{"compound": "WP₂(010) slab", "space_group": "Cmc2₁", "system": "22.4 Å thick layer", "method": "PBEsol", "mean density of states in a window of roughly ±0.2 eV centred on E_F [states/eV per atom]": 0.299}
{"compound": "Ni₃Te₂", "space_group": "P2₁/m", "method": "PBE", "mean density of states in a window of roughly ±0.2 eV centred on E_F [states/eV per atom]": 0.886}
{"compound": "rutile MoO₂(001) slab", "space_group": "P4₂/mnm", "system": "4.8 Å thick layer", "method": "PBEsol", "remark": "doubtful: a missing or small moment may come from starting with too little spin, or none", "mean density of states in a window of roughly ±0.2 eV centred on E_F [states/eV per atom]": 0.341}
{"compound": "RhRu", "space_group": "C2/m", "method": "PBE", "mean density of states in a window of roughly ±0.2 eV centred on E_F [states/eV per atom]": 1.191, "Fermi-surface average of v_F [10⁵ m/s]": 4.963}
{"compound": "NiFe₂(0001) slab", "space_group": "P-3m1", "system": "12.1 Å thick layer", "method": "LDA", "mean density of states in a window of roughly ±0.2 eV centred on E_F [states/eV per atom]": 1.282, "spin polarization near E_F [%]": -66.63, "largest local magnetic moment (spin contribution) [μ_B]": 3.037}
{"compound": "1T-TaS₂", "space_group": "P-3m1", "system": "nanosheet, 2L", "method": "LDA+SOC", "mean density of states in a window of roughly ±0.2 eV centred on E_F [states/eV per atom]": 0.510}
{"compound": "ordered NiGe₀.₅Si₀.₅(100) slab", "space_group": "Pmn2₁", "system": "10.2 Å thick layer", "method": "WC", "mean density of states in a window of roughly ±0.2 eV centred on E_F [states/eV per atom]": 0.390}
{"compound": "Ta2MoReS8", "space_group": "Cm", "system": "sheet, 2 layers", "method": "PBE+D3(BJ)", "mean density of states in a window of roughly ±0.2 eV centred on E_F [states/eV per atom]": 0.347}
{"compound": "ZnMnTe₂", "system": "(10-10) surface slab, approx. thickness 11 Å, S instead of the outermost Te", "method": "PBE", "mean density of states in a window of roughly ±0.2 eV centred on E_F [states/eV per atom]": 0.475, "spin polarization near E_F [%]": 21.55}
{"compound": "Al₄Mg(010) slab", "space_group": "P-1", "system": "14.1 Å thick layer", "method": "PBEsol", "remark": "doubtful", "mean density of states in a window of roughly ±0.2 eV centred on E_F [states/eV per atom]": 0.374}
{"compound": "NiSi2", "space_group": "Fm-3m", "method": "PBEsol", "mean density of states in a window of roughly ±0.2 eV centred on E_F [states/eV per atom]": 0.298, "Fermi-surface average of v_F [10⁵ m/s]": 6.649}
{"compound": "L12-ordered PtFe₃(111) slab", "system": "4.2 Å thick layer", "method": "PBEsol", "mean density of states in a window of roughly ±0.2 eV centred on E_F [states/eV per atom]": 1.280, "spin polarization near E_F [%]": -63.73, "largest local magnetic moment (spin contribution) [μ_B]": 2.777}
{"compound": "GaPt", "system": "(110) surface slab, approx. thickness 10 Å, Mg instead of the outermost Ga", "method": "PBE", "mean density of states in a window of roughly ±0.2 eV centred on E_F [states/eV per atom]": 0.370}
{"compound": "In₂Mg", "space_group": "C2/m", "method": "LDA", "mean density of states in a window of roughly ±0.2 eV centred on E_F [states/eV per atom]": 0.406, "Fermi-surface average of v_F [10⁵ m/s]": 11.54}
{"compound": "PtNi", "system": "(100) surface slab, thickness ≈ 9 Å, indexed as {111} in the underlying cubic cell, Cu substituted for the outermost Pt", "method": "r²SCAN", "mean density of states in a window of roughly ±0.2 eV centred on E_F [states/eV per atom]": 0.772, "spin polarization near E_F [%]": -56.02, "largest local magnetic moment (spin contribution) [μ_B]": 0.961}
{"compound": "Nb₂TiN₃(010) slab", "space_group": "Cmcm", "system": "22.9 Å thick layer", "method": "vdW-DF-C09", "mean density of states in a window of roughly ±0.2 eV centred on E_F [states/eV per atom]": 0.409}
{"compound": "NiRu₂Si₆(100) slab", "space_group": "Immm", "system": "7.7 Å thick layer", "method": "PBEsol", "mean density of states in a window of roughly ±0.2 eV centred on E_F [states/eV per atom]": 0.417}
{"compound": "SnIn(110) slab", "space_group": "P4/mmm", "system": "11.7 Å thick layer", "method": "PBE", "mean density of states in a window of roughly ±0.2 eV centred on E_F [states/eV per atom]": 0.519}
{"compound": "Ta₄GaSe₈(001) slab", "space_group": "F-43m", "system": "5.2 Å thick layer", "method": "r²SCAN", "mean density of states in a window of roughly ±0.2 eV centred on E_F [states/eV per atom]": 0.618}
{"compound": "SnTaSe₄", "space_group": "P2/m", "system": "nanosheet, 2L", "method": "LDA", "mean density of states in a window of roughly ±0.2 eV centred on E_F [states/eV per atom]": 0.413}
{"compound": "Sn₂Pb₂Ga(100) slab", "space_group": "P2/c", "system": "12.2 Å thick layer", "method": "LDA", "mean density of states in a window of roughly ±0.2 eV centred on E_F [states/eV per atom]": 0.416}
{"compound": "rock-salt ZrN", "space_group": "Fm-3m", "system": "(001) surface, 18.2 Å film", "method": "PBEsol", "mean density of states in a window of roughly ±0.2 eV centred on E_F [states/eV per atom]": 0.314}
{"compound": "WRhO₂S₂", "space_group": "Cmmm", "method": "PBEsol", "mean density of states in a window of roughly ±0.2 eV centred on E_F [states/eV per atom]": 0.521}
{"compound": "zinc-blende BiGa", "method": "LDA", "mean density of states in a window of roughly ±0.2 eV centred on E_F [states/eV per atom]": 0.102}